La2ZnBi4 in P-4m2 by r2SCAN+rVV10 → shortest Zn–Bi bond length 2.76 angstrom, Bi–Bi nearest-neighbor distance 3.24 angstrom, shortest La–Zn bond length 3.34 angstrom
Ra2AlH7 in C2/c by DFT (r2SCAN) → shortest Al–H bond length 1.74 angstrom, shortest Ra–H bond length 2.67 angstrom
La3Co2(CN)2N in I4/mmm by DFT (r2SCAN) → shortest C–N bond length 1.40 angstrom, shortest Co–C bond length 2.12 angstrom, shortest La–N bond length 2.58 angstrom
ZrCoCu in Cmcm by DFT (r2SCAN) → shortest Co–Cu bond length 2.48 angstrom, Cu–Cu nearest-neighbor distance 2.48 angstrom, shortest Zr–Co bond length 2.64 angstrom
SrAg2NpCl8 in P-1 by r2SCAN+U → shortest Ag–Cl bond length 2.49 angstrom, shortest Np–Cl bond length 2.60 angstrom, shortest Sr–Cl bond length 2.85 angstrom
Na2CaHfO4 in P2/m by DFT (r2SCAN) → shortest Hf–O bond length 2.07 angstrom, shortest Ca–O bond length 2.30 angstrom, shortest Na–O bond length 2.39 angstrom
Mg4Pd5Au in P4/mmm by DFT (r2SCAN) → shortest Mg–Pd bond length 2.68 angstrom, shortest Pd–Au bond length 2.79 angstrom
Sr4Ga3Si in Pmm2 by DFT (r2SCAN) → Ga–Ga nearest-neighbor distance 2.56 angstrom, shortest Ga–Si bond length 2.62 angstrom, shortest Sr–Ga bond length 3.33 angstrom, shortest Sr–Si bond length 3.33 angstrom
Mg2CoIrGe2 in Ibam by DFT (r2SCAN) → shortest Co–Ge bond length 2.39 angstrom, shortest Ir–Ge bond length 2.51 angstrom, shortest Mg–Ge bond length 2.76 angstrom
Hf2Rh5Ge in Pbam by DFT (r2SCAN) → shortest Rh–Ge bond length 2.55 angstrom, shortest Hf–Rh bond length 2.70 angstrom
CdBeTe2 in Cm by r2SCAN+rVV10 → shortest Be–Te bond length 2.43 angstrom, shortest Cd–Te bond length 2.79 angstrom
La12Si5Bi in Immm by DFT (r2SCAN) → Si–Si nearest-neighbor distance 2.39 angstrom, shortest La–Si bond length 3.06 angstrom, shortest La–Bi bond length 3.51 angstrom